gas-phase ligand transfer Pt(CH3)2(1,5-cod) + AlI3 → Pt(CH3)(1,5-cod)I + Al(CH3)I2, cod: 1,5-cyclooctadiene by transition-state theory with Eckart tunneling on PBE0-D3(BJ)//ωB97X-D3(BJ) (remark: not checked against measurements; part of the path wasn't followed, so the barrier may be higher; overstated, as the saddle lies below the reactants) → log10 of the rate constant in cm³ molecule⁻¹ s⁻¹ (100 °C, high-pressure limit) -9.8, log10 of the rate constant in cm³ molecule⁻¹ s⁻¹ (200 °C, high-pressure limit) -9.8, log10 of the rate constant in cm³ molecule⁻¹ s⁻¹ (300 °C, high-pressure limit) -10.3, log10 of the rate constant in cm³ molecule⁻¹ s⁻¹ (400 °C, high-pressure limit) -11.2
alpha-Al2O3, defect pair of a Zr dopant on an Al site and a Zr dopant on an Al site, charge -2, atom: Zr with 6 O at 2.11 to 2.27 Å and 1 Zr at 2.49 Å, part of the defect by r2SCAN ΔSCF (remark: such values missed their lab check, which had only other elements) → core-level Zr 3d binding-energy shift (relative to Zr on Al's site at charge +1) -6.92 eV, initial-state part of the Zr 3d shift (relative to Zr on Al's site at charge +1) -6.04 eV, final-state (screening) part of the Zr 3d shift (relative to Zr on Al's site at charge +1) -0.88 eV
Al(CH3)I2(ads) → Al(CH3)I(ads) + I(ads) on Al/Cu-terminated θ-CuAl2(101) by rev-vdW-DF2 (remark: the saddle has no imaginary mode on a rigid slab; the saddle is mainly another motion than the bond's breaking) → Al-I distance in the transition state (breaking bond) 2.87 Å, net Bader charge on the adsorbate in the transition state -0.15 e, zero-point correction to the forward barrier 0.00 eV
ordered Hf0.5Zr0.5O2 (No. 7), defect pair of a N dopant on an O site and a Sr dopant on a Hf site, chemically ordered alloy, most stable configuration at every charge state by HSE06 hybrid DFT (remark: the supercell may bias an open shell's anisotropy; not checked against measurements) → slope of the formation energy with tensile biaxial strain in the (001) plane (charge +2, Fermi level at the valence band top) -272 meV/%, slope of the formation energy with tensile strain under uniaxial stress along [100] (charge +2, Fermi level at the valence band top) -178 meV/%
Ge, defect pair of substitutional P and substitutional S, at the measured lattice, charge +1, atom: P with 3 Ge at 2.34 to 2.35 Å, part of the defect by r2SCAN ΔSCF (remark: such values missed their lab check, which had only other elements; one k-point can split like atoms by about 0.3 eV) → core-level P 2p binding-energy shift (relative to P on Ge's site at charge +1) -1.15 eV, initial-state part of the P 2p shift (relative to P on Ge's site at charge +1) -1.29 eV, final-state (screening) part of the P 2p shift (relative to P on Ge's site at charge +1) 0.14 eV
amorphous silicon oxycarbide with 9% C and no H (modelled as Si42C10O64), reaction Si-C + HCl → Si-Cl + H-C of one molecule with one Si-C bond, at one 1.89 Å bond picked as typical, with the attacked Si bonded to 2 O and 2 C, and the leaving C to 4 Si at angles of 84°, 103° and 112° to the bond by r2SCAN on r2SCAN+rVV10 geometries (remark: barely checked against measurements; the glass is a bond-switching model; other bonds change too; probably about 0.2 eV too low, to judge by coupled cluster on molecules) → transition-state energy (relative to the free gas and the empty glass) 4.54 eV, activation barrier (from the molecule's lowest state beside the bond) 2.72 eV
gaseous GaMe2(OEt), name: ethoxodimethylgallium by binary-encounter-Bethe (BEB) theory on G0W0 levels//ωB97X-D3(BJ) (remark: not checked against measurements) → total electron-impact ionization cross section at 10 eV 0.0156 Å², total electron-impact ionization cross section at 12 eV 0.560 Å², total electron-impact ionization cross section at 15 eV 2.09 Å², total electron-impact ionization cross section at 20 eV 5.96 Å², total electron-impact ionization cross section at 30 eV 11.5 Å², total electron-impact ionization cross section at 50 eV 16.2 Å²
polar o-Hf0.75Zr0.25O2 with 3.12% of the cations replaced by Ti, stress-free, single Hf23Zr8TiO64 special quasirandom structure, lowest-barrier path found without constraints for polarization reversal in 32 formula units by HSE06 on r2SCAN+rVV10 geometries (remark: not checked against measurements) → switching barrier 68.3 meV per formula unit
hexagonal Ta5N6 (No. 193) by r2SCAN+rVV10 on rescaled r2SCAN geometries → formation energy -1.35 eV/atom
otherwise adsorbate-free GaP(110) surface, reaction In(CH3)2* → InCH3* + CH3* (decomposition of an adsorbed fragment; the group's CH3 moves to a surface Ga atom that is three or more bonds from its site, and its In atom bonds to a surface Ga atom that is three or more bonds from its site) at two bonded surface atoms (Ga-CH3 and P-In(CH3)2), 1.25 nm² simulation cell by transition-state theory on RPBE//r2SCAN+rVV10 (remark: r2SCAN+rVV10 missed its lab check on barriers) → log10 of the rate constant of crossing the barrier in s⁻¹ (400 °C) 7.8, log10 of the rate constant of crossing the barrier in s⁻¹ (550 °C) 8.5, log10 of the rate constant of crossing the barrier in s⁻¹ (700 °C) 9.1
reaction SiH3CH3* → SiH2CH3* + H* on Si-terminated PtSi(011) (axes b < a < c) precovered with 5.1 F per nm², periodic surface cell of 1.58 square nanometres by rev-vdW-DF2 (remark: this method missed its lab check on clean surfaces' barriers; it binds differently on the clean surface) → energy of the transition state less that on the clean surface, both relative to the gas -0.08 eV
bare Ti(0001) surface, ordered monolayer of the carboxylic acid C5H10O2 (R-COOH → RCOO* + ½ H2, R = butyl), areal density 4.49 nm⁻², 1-molecule supercell by rev-vdW-DF2 (remark: this kind of calculation missed its lab check; r2SCAN+rVV10's magnetism here may be an artefact; such tilts were far too large; a carboxylate has bent over, and binds through its carbon too; without spin, though the layer may be magnetic) → tilt of the tails from the surface normal 43 degrees
Hf(MeCp)N adsorbed on Hf/N-terminated HfN(100) by RPBE//rev-vdW-DF2 (remark: the same calculation in rev-vdW-DF2 missed its lab check) → formation energy (against Hf(s), CH4(g), NH3(g) and H2(g)) 6.41 eV
Si0.5Ge0.5(100), with OH on each dimer's Si and H on its Ge, on alternate sides of the row, Si atom (in C3H9Si; bonded to 3 C, and to O of the surface) of reacted SiHMe3 (split into C3H10OSi (with OH from the slab, with no bond to the surface) and H (on Si)), coverage 0.82 per nm² by PBEsol ΔSCF on r2SCAN+rVV10 geometries (remark: its lab check passed, but had no case like this; one random arrangement of the alloy; other products may be lower) → core-level Si 2p3/2 binding energy (from the vacuum level of the adsorbate-free surface, calibrated to one measured line) 105.10 eV, core-level Si 2p3/2 binding-energy shift (relative to the substrate's own line) 1.33 eV
the reaction Ru(acac)2(CO)2* → Ru(acac)2(CO)* + CO* on Ru(10-15) precovered with 8.9 H per nm², 1.69 nm² cell, acac: acetylacetonate by rev-vdW-DF2 (remark: this method missed its lab check on clean surfaces' barriers) → activation barrier from the adsorbed reactant 0.05 eV
InP, diffusion of the Sc_In-V_In complex, path: the lowest for long-range travel, charge -3 by r2SCAN meta-GGA (remark: a rival form or path lies close; this method missed its lab check) → migration volume (positive if pressure raises the barrier) -0.2 Å³, slope of the migration barrier with tensile biaxial strain in the (001) plane (minimum over orientations) -40 meV/%, slope of the migration barrier with tensile biaxial strain in the (001) plane (maximum over orientations) 76 meV/%, slope of the migration barrier with tensile strain under uniaxial stress along [110] (minimum over orientations) -26 meV/%, slope of the migration barrier with tensile strain under uniaxial stress along [110] (maximum over orientations) 63 meV/%
one bromine atom introduced into the amorphous Ti37Al27C36 structure, in one cell, at the highest saddle of the easiest endless path, with nearby atoms Al 2.44, Al 2.53, Ti 2.55, Ti 2.56, Ti 2.86, Ti 3.25 Å away by r2SCAN meta-GGA (remark: a learned potential made the glass) → Bader charge of Br -1.11 e, rough partial volume of Br 25.3 Å³, largest displacement of a host atom (one of Al) 1.55 Å
clean (001)-oriented monoclinic HfO2 surface, Cl atom (bonded to Si; one of 2 alike) of intact adsorbed SiCl4, coverage = 0.95/nm2 by PBEsol ΔSCF on r2SCAN+rVV10 geometries (remark: its lab check passed, but had no case like this; the surface is metastable, as it has a lower form; at best metastable, as a reacted form is lower) → core-level Cl 2p3/2 binding energy (from the vacuum level of the adsorbate-free surface, calibrated to one measured line) 203.26 eV
Zr in place of one Si atom 5.1 Å below the Si/Ti-terminated Ti5Si3(0001) surface by rev-vdW-DF2 → height of Zr above the clean surface's top atoms -5.06 Å, displacement of Zr from the lattice site 0.14 Å, distance from Zr to the nearest Ti 2.67 Å, distance from Zr to the nearest Si 2.86 Å, Bader charge of Zr -0.40 e, largest displacement of a host atom 0.21 Å
gaseous Mo(CO)6, name: hexacarbonylmolybdenum by r2SCAN-D4//ωB97X-D3(BJ) → adiabatic electron affinity 0.82 eV
zinc blende ZnS, N dopant on a S site, charge -1, Td symmetry, local vibrational mode: the 2nd highest of 2, mostly of atoms other than the defect's N, in a phonon gap by RPBE at r2SCAN's lattice (remark: its lab check passed, but had no case like this) → harmonic wavenumber (64-site cell, one k-point) 238 cm-1
N adatom on Ir(111) precovered with 2.9 PF3 per nm², periodic surface cell of 1.03 square nanometres by RPBE//rev-vdW-DF2 (remark: the same calculation in rev-vdW-DF2 missed its lab check on clean surfaces) → formation energy (against NH3(g) and H2(g)) 0.94 eV, change in adsorption energy from the clean surface (positive if weaker) 0.04 eV
GaSb, Al at an interstitial site, [defect] = 1×10²⁰ cm⁻³, q = +1, ignoring scattering from mobile carriers by PBEsol (partly with r2SCAN force constants) + T-matrix and Boltzmann transport (remark: the same calculation in r2SCAN missed its lab check on dopants that give free carriers; the defect's scattering is probably a little low; from a small supercell, whose images affect the defect strongly; the host's gap nearly or wholly closes in this functional) → lattice thermal conductivity at 300 K (with only the defect's force-constant change, as if it had no mass) 19.1 W/(m K)
non-crystalline In–Ga–Zn oxide with [In]:[Ga]:[Zn] = 4:1:1, O atom (bonded to 4 In; 3.31 Å from the defect) at an O vacancy (charge +2; the missing O was bonded to 2 In and 1 Ga; nearest metals Ga at 2.2 Å, In at 2.3 Å, In at 2.4 Å, Zn at 3.0 Å and In at 3.0 Å) by r2SCAN meta-GGA (remark: such values missed their lab check; a learned potential made the glass; includes a lasting rearrangement of the glass) → quadrupole coupling C_Q of ¹⁷O -2.19 MHz, field-gradient asymmetry η 0.87
α-BeO, La dopant on a Be site, q = +1, defect density 1×10²⁰ cm⁻³, without phonon-carrier scattering, orientational average by HSE06 (partly with r2SCAN force constants) + T-matrix and Boltzmann transport (remark: the same calculation in r2SCAN missed its lab check on dopants that give free carriers; the defect's scattering is probably a little low) → reduction of the lattice thermal conductivity at 300 K 69 %, added thermal resistivity at 300 K 5.8 m K/kW
amorphous InGaZnO4 (cooled at 3 K/ps), O atom (bonded to 2 In and 1 Zn at 1.93 to 2.09 Å), defect-free, quenched sample 6 by r2SCAN meta-GGA (remark: such values missed their lab check; a learned potential made the glass) → quadrupole coupling C_Q of ¹⁷O 3.89 MHz, field-gradient asymmetry η 0.26
the product complex of the gas-phase ligand exchange Ta(CH3)2Cl3 + Al(CH3)3 → Ta(CH3)3Cl2 + Al(CH3)2Cl, singlet by r2SCAN-D4//ωB97X-D3(BJ) (remark: not checked against measurements) → enthalpy at 298 K relative to the separated reactants -64.3 kJ/mol
shorted metal-ferroelectric-metal structure of Pca2_1 HfO2(111) with Ru(0001) as top and bottom electrodes, 6 cation planes thick, hcp Ru strained to fit the film, abrupt single-domain model, polarization counted from cubic fluorite, with 1/2 O added and 1/2 H added for each outermost cation at its top interface, polarized away from the top interface by PBEsol on r2SCAN+rVV10 geometries (remark: not checked against measurements) → shift of the top interface's electron barrier from the stoichiometric interface's 0.39 eV
hexagonal TaB2 (No. 191), Zr diffusion by exchange with a vacancy, substitutional on the Ta site, paired with V_Ta by RPBE on r2SCAN geometries (remark: not checked against measurements; activation energies built on it missed their lab check) → migration barrier (within the (001) plane) 6.08 eV, upper bound on the migration barrier (in all three dimensions) 8.74 eV, top of the highest hop in which the guest moves (above the lowest guest-vacancy pair) 6.08 eV
uncoated AlN(10-10) substrate, ordered monolayer of the phosphonic acid C6H2F5O3P (R-PO(OH)2 → RPO3H* + H*, R = pentafluorophenyl, H* on a surface anion), areal density 2.59 nm⁻², 2-molecule supercell by rev-vdW-DF2 (remark: this kind of calculation missed its lab check; such tilts were far too large; protons moved, so the layer isn't quite the equation's product) → mean tilt of the tails from the surface normal 38.5 degrees
gas-phase dissociation Cu(nacnac)(N2) → Cu(nacnac) + N2, nacnac: N,N'-dimethyl-2,4-pentanediiminato by r2SCAN-D4//ωB97X-D3(BJ) (remark: not checked against measurements) → bond dissociation energy at 0 K 0.92 eV
cubic GaN (No. 216), tensile loading in the [111] direction, uniaxial stress state by r2SCAN meta-GGA → Young's modulus (at small strain) 376 GPa